Simulation summary

| Crystal | Symmetry | Case | Theory | Remark | Result | observed |
|---|---|---|---|---|---|---|
| NbMoS<sub>2</sub>Se<sub>2</sub> | P-6m2, #187 | point defect In<sub>Nb</sub>, 1-in-4 replacement | RPBE | - | density of states within about 0.4 eV of the Fermi level 0.326 states/eV per atom | - |
| WMoS<sub>3</sub>Se | Cm, #8 | - | HSE06@PBE | - | calculated smallest direct gap 1.956 eV | - |
| Li<sub>2</sub>AuGa (110) surface | F-43m, #216 | thickness t = 4.4 Å | LDA | - | density of states within about 0.2 eV of the Fermi level 0.261 states/eV per atom | - |
| HgZnSeTe (11-20) surface | P3m1, #156 | thickness t = 6.5 Å | vdW-DF-cx | doubtful: it includes the strain energy of another functional's geometry | surface energy 0.32 J/m2 | - |
| dhcp Al (0001) surface | P6<sub>3</sub>/mmc, #194 | thickness t = 11.7 Å | PBEsol | doubtful | density of states within about 0.2 eV of the Fermi level 0.466 states/eV per atom | - |
| h-TiAl<sub>2</sub> | - | - | PET-MAD-S 1.6 (machine-learned potential) | - | formation energy -0.47 eV/atom | - |
| GaAlInB5N8 | Pm | - | PBEsol | - | elastic Debye temperature 801.2 K | - |
| SrSO3 | P21/m | - | PBE | - | static dielectric constant 10.3 | - |
| Cs<sub>2</sub>Cd<sub>2</sub>Cl<sub>3</sub>Br<sub>3</sub> | P-6m2, #187 | - | PBEsol | doubtful: it includes the strain energy of another functional's geometry | formation energy -1.47 eV/atom | - |
| Al2PAs | R3m | (11-20) surface, 5.9 Å film | HSE06 | - | ionization potential 5.91 eV | - |
| Al<sub>5</sub>P<sub>2</sub>As<sub>3</sub> (100) surface | I-4m2, #119 | thickness t = 5.9 Å | r2SCAN+D4 | - | electron affinity 5.02 eV | - |
| Hf<sub>3</sub>ZrSi<sub>4</sub>Se<sub>2</sub>S<sub>2</sub> | I4mm, #107 | - | PET-OMAD-S (machine-learned potential) | - | volume 17.0 Å³/atom | - |
| MgZn<sub>2</sub>SeTe<sub>2</sub> (100) surface | Imm2, #44 | thickness t = 6.4 Å | PBEsol | - | surface energy 0.36 J/m2 | - |
| Mg<sub>2</sub>SSe (11-20) surface | P3m1, #156 | thickness t = 6.2 Å | PBEsol | - | electron affinity 2.94 eV | - |
| Ta<sub>2</sub>O<sub>5</sub> (110) surface | Cmmm, #65 | thickness t = 11.0 Å | LDA | - | electron affinity 4.48 eV | Ta2O5 (phase not stated): electron affinity = 3.3 eV |
| Ga<sub>4</sub>Al<sub>2</sub>P<sub>3</sub>Sb<sub>3</sub> | P-4m2, #115 | point defect V<sub>Ga</sub>[0] (site 2 of 2), 24-site supercell, all Δμ = 0 relative to the elemental phases | PET-MAD-S 1.6 (machine-learned potential) | - | formation energy 2.72 eV | - |
| WSiC2 | P3m1 | - | PET-OMat-S (machine-learned potential) | - | lowest optical phonon at the zone centre (negative if imaginary) 147.9 cm⁻¹ | - |
| Pb2SSe | R-3m | (11-20) surface, 4.3 Å film | PBEsol | - | electron affinity 3.09 eV | - |
| TaMoS<sub>2</sub>Se<sub>2</sub> | R3m, #160 | point defect Sb<sub>Se</sub> (next to 3 Mo), 1-in-8 replacement | PBE+D3(BJ) | - | lattice constant a 3.309 Å; lattice constant c 36.07 Å; mean distance from the doped site to its 3 nearest neighbours 2.756 Å; change in volume per atom 0.244 % | - |
| Pt<sub>2</sub>SSe<sub>3</sub> | Pm, #6 | point defect V<sub>Se</sub>[0] (site 3 of 3), 24-site supercell | vdW-DF-C09 | doubtful: the average over energy may be far from the value at the Fermi level itself, and can even change the other way | density of states within about 0.4 eV of the Fermi level 0.307 states/eV per atom | - |
| tetradymite-type Bi2Te2Se | R-3m | sheet, 1 layer | HSEsol | - | calculated smallest direct gap 1.622 eV | bulk Bi2Te2Se (R-3m): band gap = 0.29 eV (maximum of Bi2Te3-Bi2Se3 alloy series, near this composition) |
| MoGeSi | I4mm, #107 | - | optB88-vdW | doubtful: it includes the strain energy of another functional's geometry | formation energy -0.09 eV/atom | - |
| AgAuCu<sub>2</sub>In<sub>8</sub> | P422, #89 | - | PBE | doubtful: it includes the strain energy of another functional's geometry | energy of mixing from AgCuIn4 and AuCuIn4 in the I422 structure -1.165 meV/atom | - |
| BN | - | slab model of the (10-10) surface, ~9 Å thick, outermost B replaced by In | PBEsol | - | mean distance to the nearest neighbour 1.609 Å; height between the outermost atoms 9.274 Å; distance from a replaced site to the nearest atom of the rest of the film 2.160 Å | - |
| monoclinic ZrO<sub>2</sub> | - | point defect H<sub>i</sub>[0], supercell of 24 atoms, under zirconium-rich conditions | PBE | - | formation energy 2.04 eV | - |
| LuSc<sub>3</sub>Os<sub>8</sub> | P3m1, #156 | - | PET-OMat-S (machine-learned potential) | - | shear modulus (Hill average) 61.55 GPa; Young's modulus (Hill average) 169.5 GPa; highest zone-centre vibration of the computed cell 244.0 cm⁻¹; energy of mixing from LuOs2 and ScOs2 in the P63/mmc structure 0.208 meV/atom; Poisson's ratio (Hill average) 0.377; longitudinal speed of sound in a polycrystal 4.572 km/s | - |
| Mg3ZnO4 | Pm-3m | - | PBEsol+D3(BJ) | - | volume 9.3 Å³/atom | - |
| WGeSi | I4mm | - | TPSS | - | density of states within about 0.4 eV of the Fermi level 0.197 states/eV per atom | - |
| InGa<sub>4</sub>AlN<sub>6</sub> | Cm, #8 | - | r2SCAN+D3(BJ)-ATM | - | calculated band gap 2.15 eV | - |
| Sn2SSe3 | Pm | sheet, 2 layers | HSE06@PBE | - | calculated band gap 1.30 eV | - |
| HfTiSi<sub>4</sub> | Amm2, #38 | point defect Ti<sub>Hf</sub>[0], 30-site supercell, all Δμ = 0 relative to the elemental phases | MACE-MPA-0 (machine-learned potential) | - | formation energy 0.16 eV | - |
| Al<sub>2</sub>Cu (11-20) surface | P-3m1, #164 | thickness t = 7.1 Å | r2SCAN | doubtful | density of states within about 0.2 eV of the Fermi level 0.465 states/eV per atom | - |